Compound	Space group	Case	Theory	Remark	Result
aluminum monoxycarbide (Al2CO)	#166	electrons	r²SCAN + spin-orbit coupling	-	Seebeck coefficient at 900 K and a carrier concentration of 1e+18 cm⁻³ -492 uV/K; Seebeck coefficient at 900 K and a carrier concentration of 1e+19 cm⁻³ -298 uV/K; Seebeck coefficient at 900 K and a carrier concentration of 1e+20 cm⁻³ -125 uV/K
Ag2MgSnSe4	#121	electrons	HSE06 + spin-orbit coupling	-	Seebeck coefficient at 900 K and a carrier concentration of 1e+18 cm⁻³ -398 uV/K; Seebeck coefficient at 900 K and a carrier concentration of 1e+19 cm⁻³ -213 uV/K; Seebeck coefficient at 900 K and a carrier concentration of 1e+20 cm⁻³ -85 uV/K
AgAlSe2	P42/m	holes	HSE06 + spin-orbit coupling	-	Seebeck coefficient at 900 K and a carrier concentration of 1e+18 cm⁻³ 666 uV/K; Seebeck coefficient at 900 K and a carrier concentration of 1e+19 cm⁻³ 468 uV/K; Seebeck coefficient at 900 K and a carrier concentration of 1e+20 cm⁻³ 274 uV/K; Seebeck coefficient at 900 K and a carrier concentration of 1e+21 cm⁻³ 108 uV/K
wurtzite boron phosphide	#186	holes	r²SCAN + spin-orbit coupling	-	Seebeck coefficient at 900 K and a carrier concentration of 1e+18 cm⁻³ 585 uV/K; Seebeck coefficient at 900 K and a carrier concentration of 1e+19 cm⁻³ 391 uV/K; Seebeck coefficient at 900 K and a carrier concentration of 1e+20 cm⁻³ 202 uV/K; Seebeck coefficient at 900 K and a carrier concentration of 1e+21 cm⁻³ 71 uV/K
Cu3NbTe3Se	#160	electrons	r²SCAN + spin-orbit coupling	The undoped crystal's own electrons and holes change the coefficient by 10 μV/K or more up to 10¹⁸ per cm³ at 900 K, and the second set's often at heavier doping and lower temperature too. Those values hang on the gap, and on giving electrons and holes the same relaxation time. r2SCAN usually makes a gap too narrow. HSE06 gives these bands a gap of 1.40 eV	Seebeck coefficient at 900 K and a carrier concentration of 1e+18 cm⁻³ -492 uV/K; Seebeck coefficient at 900 K and a carrier concentration of 1e+19 cm⁻³ -535 uV/K; Seebeck coefficient at 900 K and a carrier concentration of 1e+20 cm⁻³ -341 uV/K; Seebeck coefficient at 900 K and a carrier concentration of 1e+21 cm⁻³ -152 uV/K
YB2C2	#127	electrons	HSE06 + spin-orbit coupling	-	Seebeck coefficient at 900 K and a carrier concentration of 1e+18 cm⁻³ -12 uV/K; Seebeck coefficient at 900 K and a carrier concentration of 1e+19 cm⁻³ -12 uV/K; Seebeck coefficient at 900 K and a carrier concentration of 1e+20 cm⁻³ -12 uV/K; Seebeck coefficient at 900 K and a carrier concentration of 1e+21 cm⁻³ -10 uV/K
delafossite cuprous aluminate	#166	holes	HSE06 + spin-orbit coupling	-	Seebeck coefficient at 900 K and a carrier concentration of 1e+18 cm⁻³ 886 uV/K; Seebeck coefficient at 900 K and a carrier concentration of 1e+19 cm⁻³ 688 uV/K; Seebeck coefficient at 900 K and a carrier concentration of 1e+20 cm⁻³ 489 uV/K; Seebeck coefficient at 900 K and a carrier concentration of 1e+21 cm⁻³ 289 uV/K
ordered Hf0.5Ti0.5O2	#1	holes	HSE06 + spin-orbit coupling	-	Seebeck coefficient at 900 K and a carrier concentration of 1e+18 cm⁻³ 852 uV/K; Seebeck coefficient at 900 K and a carrier concentration of 1e+19 cm⁻³ 654 uV/K; Seebeck coefficient at 900 K and a carrier concentration of 1e+20 cm⁻³ 456 uV/K; Seebeck coefficient at 900 K and a carrier concentration of 1e+21 cm⁻³ 262 uV/K
Pb2CdO2Cl2	#12	holes	r²SCAN + spin-orbit coupling	-	Seebeck coefficient at 900 K and a carrier concentration of 1e+18 cm⁻³ 728 uV/K; Seebeck coefficient at 900 K and a carrier concentration of 1e+19 cm⁻³ 529 uV/K; Seebeck coefficient at 900 K and a carrier concentration of 1e+20 cm⁻³ 334 uV/K; Seebeck coefficient at 900 K and a carrier concentration of 1e+21 cm⁻³ 158 uV/K
K2NiAs2	#63	holes	r²SCAN + spin-orbit coupling	The undoped crystal's own electrons and holes change the coefficient by 10 μV/K or more up to 10¹⁸ per cm³ at 300 K, up to 10²⁰ at 600 K and up to 10²⁰ at 900 K, and the second set's often at heavier doping and lower temperature too. Those values, of which some even have their sign reversed, hang on the gap, and on giving electrons and holes the same relaxation time. r2SCAN usually makes a gap too narrow. HSE06 gives these bands a gap of 1.41 eV	Seebeck coefficient at 900 K and a carrier concentration of 1e+18 cm⁻³ -152 uV/K; Seebeck coefficient at 900 K and a carrier concentration of 1e+19 cm⁻³ -137 uV/K; Seebeck coefficient at 900 K and a carrier concentration of 1e+20 cm⁻³ 30 uV/K; Seebeck coefficient at 900 K and a carrier concentration of 1e+21 cm⁻³ 120 uV/K
Ba3YIrO6	#167	holes	HSE06 + spin-orbit coupling	The holes are so heavy that they may hop rather than move in bands, which the calculation assumes	Seebeck coefficient at 900 K and a carrier concentration of 1e+18 cm⁻³ 793 uV/K; Seebeck coefficient at 900 K and a carrier concentration of 1e+19 cm⁻³ 594 uV/K; Seebeck coefficient at 900 K and a carrier concentration of 1e+20 cm⁻³ 395 uV/K; Seebeck coefficient at 900 K and a carrier concentration of 1e+21 cm⁻³ 191 uV/K
Na7Al3O8	#2	holes	HSE06 + spin-orbit coupling	The holes are so heavy that they may hop rather than move in bands, which the calculation assumes	Seebeck coefficient at 900 K and a carrier concentration of 1e+18 cm⁻³ 828 uV/K; Seebeck coefficient at 900 K and a carrier concentration of 1e+19 cm⁻³ 630 uV/K; Seebeck coefficient at 900 K and a carrier concentration of 1e+20 cm⁻³ 432 uV/K; Seebeck coefficient at 900 K and a carrier concentration of 1e+21 cm⁻³ 234 uV/K